Calculated properties

amorphous-phase InGaZnO4, O atom (bonded to 2 In and 1 Ga; 3.69 Å from the defect) at an O vacancy holding one H (charge -1; as H on metal; the missing O was bonded to 2 In, 1 Ga and 1 Zn; nearest metals In at 1.6 Å, In at 2.0 Å, Zn at 2.2 Å, Ga at 3.3 Å and Ga at 3.4 Å) / r2SCAN (remark: not checked against measurements; a learned potential made the glass; metals trap two of the electrons, and in HSE06 such forms are almost never as stable as charge +1; without the cell's charged background, about 0.2 eV higher per unit of positive charge; with the core hole its sign may differ) / initial-state O 1s binding-energy shift (relative to its element's mean in the defect-free film) -0.17 eV / initial-state O 1s binding-energy shift (relative to the same atom without the defect) -0.24 eV
amorphous GaZnO_x (Ga/Zn = 2/1), O atom (bonded to 2 Ga and 1 Zn; 3.37 Å from the defect) at interstitial H (charge -1; as a hydroxyl; nearest metals Ga at 2.4 Å, Zn at 2.4 Å, Ga at 2.7 Å, Ga at 2.9 Å and Ga at 2.9 Å) / r2SCAN (remark: not checked against measurements; a learned potential made the glass; metals trap two of the electrons, and in HSE06 such forms are almost never as stable as charge +1; includes a lasting rearrangement of the glass; without the cell's charged background, about 0.2 eV higher per unit of positive charge; with the core hole its sign may differ) / initial-state O 1s binding-energy shift (relative to its element's mean in the defect-free film) 0.38 eV / initial-state O 1s binding-energy shift (relative to the same atom without the defect) 0.52 eV
amorphous indium gallium zinc oxide with an atomic ratio of In:Ga:Zn = 1:1:2, O atom (bonded to 2 In and 2 Zn; 3.97 Å from the defect) at interstitial H (charge +1; as a hydroxyl; nearest metals Zn at 2.2 Å, Zn at 2.5 Å, In at 2.6 Å, In at 2.8 Å and In at 2.8 Å) / r2SCAN (remark: not checked against measurements; a learned potential made the glass; without the cell's charged background, about 0.2 eV higher per unit of positive charge; with the core hole its sign may differ) / initial-state O 1s binding-energy shift (relative to its element's mean in the defect-free film) 0.31 eV / initial-state O 1s binding-energy shift (relative to the same atom without the defect) 0.12 eV
amorphous indium gallium zinc oxide with an atomic ratio of In:Ga:Zn = 2:1:1, O atom (bonded to 3 In and 1 Ga; to 2 In and 1 Ga without the defect; 3.04 Å from the defect) at an O vacancy holding one H (charge -1; as H on metal; the missing O was bonded to 3 In and 1 Zn; nearest metals Ga at 1.6 Å, In at 1.7 Å, In at 2.4 Å, Zn at 3.0 Å and In at 3.6 Å) / r2SCAN (remark: not checked against measurements; a learned potential made the glass; metals trap two of the electrons, and in HSE06 such forms are almost never as stable as charge +1; without the cell's charged background, about 0.2 eV higher per unit of positive charge; with the core hole its sign may differ) / initial-state O 1s binding-energy shift (relative to its element's mean in the defect-free film) 0.46 eV / initial-state O 1s binding-energy shift (relative to the same atom without the defect) 0.03 eV
amorphous indium gallium zinc oxide with an atomic ratio of In:Ga:Zn = 4:2:3, O atom (bonded to 2 In and 1 Zn; 3.14 Å from the defect) at an O vacancy holding one H (charge -1; as H on metal; the missing O was bonded to 1 In, 1 Ga and 1 Zn; nearest metals Ga at 1.4 Å, In at 1.8 Å, Zn at 2.2 Å, In at 3.2 Å and Zn at 3.3 Å) / r2SCAN (remark: not checked against measurements; a learned potential made the glass; it may ionize in a larger cell; metals trap two of the electrons, and in HSE06 such forms are almost never as stable as charge +1; without the cell's charged background, about 0.2 eV higher per unit of positive charge; with the core hole its sign may differ) / initial-state O 1s binding-energy shift (relative to its element's mean in the defect-free film) -0.41 eV / initial-state O 1s binding-energy shift (relative to the same atom without the defect) -0.05 eV
amorphous In-Ga-Zn oxide (In:Ga:Zn = 10:1:1), O atom (bonded to 3 In; to 4 In without the defect; 3.20 Å from the defect) at an O vacancy (charge +2; the missing O was bonded to 2 In and 1 Ga; nearest metals In at 2.0 Å, In at 2.2 Å, Ga at 2.3 Å, In at 3.6 Å and Zn at 3.8 Å) / r2SCAN (remark: not checked against measurements; a learned potential made the glass; includes a lasting rearrangement of the glass; without the cell's charged background, about 0.2 eV higher per unit of positive charge; with the core hole its sign may differ) / initial-state O 1s binding-energy shift (relative to its element's mean in the defect-free film) 0.16 eV / initial-state O 1s binding-energy shift (relative to the same atom without the defect) 0.31 eV
amorphous-phase In2O3, O atom (bonded to 4 In; 3.29 Å from the defect) at an O vacancy holding one H (charge +1; as H on metal; the missing O was bonded to 3 In; nearest metals In at 2.1 Å, In at 2.3 Å, In at 3.1 Å, In at 3.7 Å and In at 3.9 Å) / r2SCAN (remark: not checked against measurements; a learned potential made the glass; includes a lasting rearrangement of the glass; without the cell's charged background, about 0.2 eV higher per unit of positive charge; with the core hole its sign may differ) / initial-state O 1s binding-energy shift (relative to its element's mean in the defect-free film) 0.66 eV / initial-state O 1s binding-energy shift (relative to the same atom without the defect) -0.05 eV
amorphous InZnO_x (In/Zn = 1/2), O atom (bonded to 2 In and 2 Zn; 3.21 Å from the defect) at an O vacancy (charge 0; the missing O was bonded to 4 In; nearest metals In at 1.7 Å, In at 1.8 Å, In at 2.5 Å, Zn at 2.9 Å and In at 2.9 Å) / r2SCAN (remark: not checked against measurements; a learned potential made the glass; includes a lasting rearrangement of the glass; with the core hole its sign may differ) / initial-state O 1s binding-energy shift (relative to its element's mean in the defect-free film) 0.12 eV / initial-state O 1s binding-energy shift (relative to the same atom without the defect) 0.23 eV
amorphous indium gallium zinc oxide with an atomic ratio of In:Ga:Zn = 1:4:1, O atom (bonded to 2 Ga and 1 Zn; 3.15 Å from the defect) at an O vacancy holding two H (charge +2; as one H on metal and a hydroxyl; the missing O was bonded to 3 Ga; nearest metals Ga at 1.8 Å, Ga at 2.4 Å, Ga at 2.8 Å, Ga at 2.9 Å and Ga at 3.1 Å) / r2SCAN (remark: not checked against measurements; a learned potential made the glass; without the cell's charged background, about 0.2 eV higher per unit of positive charge; with the core hole its sign may differ) / initial-state O 1s binding-energy shift (relative to its element's mean in the defect-free film) -0.11 eV / initial-state O 1s binding-energy shift (relative to the same atom without the defect) -0.08 eV
amorphous InZnO_x (In/Zn = 1/1), O atom (bonded to 3 In and 1 Zn; 2.59 Å from the defect) at an O vacancy holding two H (charge 0; as two H on metals; the missing O was bonded to 4 In; nearest metals In at 2.1 Å, In at 2.2 Å, In at 2.2 Å, In at 2.3 Å and Zn at 3.5 Å) / r2SCAN (remark: not checked against measurements; a learned potential made the glass; with the core hole its sign may differ) / initial-state O 1s binding-energy shift (relative to its element's mean in the defect-free film) 0.24 eV / initial-state O 1s binding-energy shift (relative to the same atom without the defect) 0.00 eV
amorphous InGaO_x (In/Ga = 3/1), O atom (neighbours In at 2.11 Å (which has 4 O), In at 2.19 Å (6 O), In at 2.27 Å (6 O), In at 2.45 Å (5 O); 2.59 Å from the defect) at an O vacancy (charge +2; the missing O was bonded to 3 In; nearest metals In at 2.3 Å, In at 2.5 Å, In at 2.6 Å, In at 2.6 Å and Ga at 3.5 Å) / r2SCAN (remark: not checked against measurements; a learned potential made the glass; without the cell's charged background, about 0.2 eV higher per unit of positive charge; with the core hole its sign may differ) / initial-state O 1s binding-energy shift (relative to its element's mean in the defect-free film) 0.54 eV / initial-state O 1s binding-energy shift (relative to the same atom without the defect) 0.45 eV
amorphous In-Ga-Zn oxide (In:Ga:Zn = 3:1:2), O atom (of a hydroxyl; neighbours Zn at 2.09 Å (which has 4 O), In at 2.20 Å (5 O), In at 2.33 Å (6 O); H at 0.984 Å; 0.98 Å from the defect) at interstitial H (charge -1; as a hydroxyl; nearest metals Zn at 2.3 Å, Zn at 2.5 Å, In at 2.8 Å, In at 2.8 Å and Zn at 2.9 Å) / r2SCAN (remark: not checked against measurements; a learned potential made the glass; it may ionize in a larger cell; metals trap two of the electrons, and in HSE06 such forms are almost never as stable as charge +1; without the cell's charged background, about 0.2 eV higher per unit of positive charge; with the core hole its sign may differ) / initial-state O 1s binding-energy shift (relative to its element's mean in the defect-free film) 1.42 eV / initial-state O 1s binding-energy shift (relative to the same atom without the defect) 0.95 eV
amorphous-phase Ga2O3, O atom (bonded to 4 Ga; 3.65 Å from the defect) at an O vacancy (charge +2; the missing O was bonded to 3 Ga; nearest metals Ga at 2.1 Å, Ga at 2.4 Å, Ga at 3.0 Å, Ga at 3.2 Å and Ga at 3.5 Å) / r2SCAN (remark: not checked against measurements; a learned potential made the glass; the structure isn't a minimum in HSE06; includes a lasting rearrangement of the glass; without the cell's charged background, about 0.2 eV higher per unit of positive charge; with the core hole its sign may differ) / initial-state O 1s binding-energy shift (relative to its element's mean in the defect-free film) 0.96 eV / initial-state O 1s binding-energy shift (relative to the same atom without the defect) 0.30 eV
amorphous indium gallium zinc oxide with an atomic ratio of In:Ga:Zn = 3:1:1, O atom (bonded to 3 In; to 4 In without the defect; 2.57 Å from the defect) at an O vacancy holding two H (charge +2; as one H on metal and a hydroxyl; the missing O was bonded to 3 In; nearest metals In at 1.8 Å, In at 2.5 Å, In at 2.7 Å, Zn at 3.3 Å and In at 3.5 Å) / r2SCAN (remark: not checked against measurements; a learned potential made the glass; without the cell's charged background, about 0.2 eV higher per unit of positive charge; with the core hole its sign may differ) / initial-state O 1s binding-energy shift (relative to its element's mean in the defect-free film) 0.03 eV / initial-state O 1s binding-energy shift (relative to the same atom without the defect) -0.16 eV
amorphous indium gallium zinc oxide with an atomic ratio of In:Ga:Zn = 2:3:1, O atom (of a hydroxyl; neighbours Ga at 1.86 Å (which has 4 O), Ga at 2.18 Å (5 O); H at 0.990 Å; 0.99 Å from the defect) at interstitial H (charge -1; as a hydroxyl; nearest metals Ga at 2.5 Å, Ga at 2.6 Å, Ga at 2.6 Å, In at 2.9 Å and In at 2.9 Å) / r2SCAN (remark: not checked against measurements; a learned potential made the glass; it may ionize in a larger cell; metals trap two of the electrons, and in HSE06 such forms are almost never as stable as charge +1; without the cell's charged background, about 0.2 eV higher per unit of positive charge; with the core hole its sign may differ) / initial-state O 1s binding-energy shift (relative to its element's mean in the defect-free film) 0.29 eV / initial-state O 1s binding-energy shift (relative to the same atom without the defect) 0.26 eV
amorphous indium gallium zinc oxide with an atomic ratio of In:Ga:Zn = 1:2:1, O atom (bonded to 2 In and 2 Ga; to 1 In and 2 Ga without the defect; 3.10 Å from the defect) at an O vacancy holding one H (charge +1; as H on metal; the missing O was bonded to 1 In and 2 Ga; nearest metals Ga at 1.9 Å, In at 2.0 Å, Ga at 2.9 Å, In at 3.1 Å and Zn at 3.3 Å) / r2SCAN (remark: not checked against measurements; a learned potential made the glass; includes a lasting rearrangement of the glass; without the cell's charged background, about 0.2 eV higher per unit of positive charge; with the core hole its sign may differ) / initial-state O 1s binding-energy shift (relative to its element's mean in the defect-free film) 0.58 eV / initial-state O 1s binding-energy shift (relative to the same atom without the defect) 0.36 eV
amorphous indium gallium zinc oxide with an atomic ratio of In:Ga:Zn = 1:1:4, O atom (neighbours Zn at 1.94 Å (which has 4 O), Zn at 2.07 Å (4 O), Zn at 2.10 Å (4 O), In at 2.18 Å (4 O); 1.91 Å from the defect) at an O vacancy holding one H (charge -1; as H on metal; the missing O was bonded to 4 Zn; nearest metals Zn at 1.9 Å, Zn at 2.1 Å, Zn at 2.1 Å, Zn at 2.8 Å and Zn at 3.0 Å) / r2SCAN (remark: not checked against measurements; a learned potential made the glass; it may ionize in a larger cell; metals trap two of the electrons, and in HSE06 such forms are almost never as stable as charge +1; without the cell's charged background, about 0.2 eV higher per unit of positive charge; with the core hole its sign may differ) / initial-state O 1s binding-energy shift (relative to its element's mean in the defect-free film) -0.44 eV / initial-state O 1s binding-energy shift (relative to the same atom without the defect) -0.77 eV
amorphous indium gallium zinc oxide with an atomic ratio of In:Ga:Zn = 4:1:1, O atom (bonded to 2 In and 1 Ga; 4.00 Å from the defect) at an O vacancy holding one H (charge +1; as H on metal; the missing O was bonded to 4 In; nearest metals In at 2.0 Å, In at 2.1 Å, In at 2.2 Å, In at 2.8 Å and In at 3.7 Å) / r2SCAN (remark: not checked against measurements; a learned potential made the glass; without the cell's charged background, about 0.2 eV higher per unit of positive charge; with the core hole its sign may differ) / initial-state O 1s binding-energy shift (relative to its element's mean in the defect-free film) -0.09 eV / initial-state O 1s binding-energy shift (relative to the same atom without the defect) -0.50 eV